Calculated properties

When Y2Pd3Pt3 [No. 47] is calculated with r2SCAN, the number of 4d electrons per yttrium atom in filled states is 2.1, the occupied Y 4d band centre relative to EF is -3.04 eV, the number of 4d electrons per palladium atom in filled states is 9.3, the occupied Pd 4d band centre relative to EF is -2.63 eV, the number of 5d electrons per platinum atom in filled states is 9.0 and the occupied Pt 5d band centre relative to EF is -2.80 eV.
When K2TlCrBr6 [P21/c] is calculated with r²SCAN+U+rVV10, the number of 3p electrons per potassium atom in filled states is 6.0, the band center ε_3p − E_VBM of occupied K states is -12.36 eV, the number of 6s electrons per thallium atom in filled states is 1.9, the band center ε_6s − E_VBM of occupied Tl states is -3.49 eV, the number of 6p electrons per thallium atom in filled states is 0.9 and the number of 3d electrons per chromium atom in filled states is 4.5.
When double perovskite Sr2FeSbO6 [No. 14] is calculated with r²SCAN+U, the number of 3d electrons per iron atom in filled states is 5.6, the band center ε_3d − E_VBM of occupied Fe states is -5.75 eV, the number of 5s electrons per antimony atom in filled states is 0.6, the band center ε_5s − E_VBM of occupied Sb states is -8.27 eV, the number of 5p electrons per antimony atom in filled states is 1.0 and the band center ε_5p − E_VBM of occupied Sb states is -4.78 eV.
We ran r²SCAN+rVV10 on K3YBi2Se6 [No. 12] and found that its number of 4p electrons per selenium atom in filled states is 4.9 and its band center ε_4p − E_VBM of occupied Se states is -1.54 eV.